crystal, space group, system, theory, result
ScOI, "C2/m, No. 12", -, SCAN+rVV10, orientationally averaged effective hole mass (harmonic average) 0.710 m0
γ-TiCu, P4/nmm, +2.25% shear strain between [001] and [100], HSE06, density of states within about 0.2 eV of the Fermi energy 0.434 states/eV per atom; average Fermi velocity 4.731 10⁵ m/s; energy difference ΔE with respect to the unstrained lattice 1.928 meV/atom; shear stress σ_s 1.830 GPa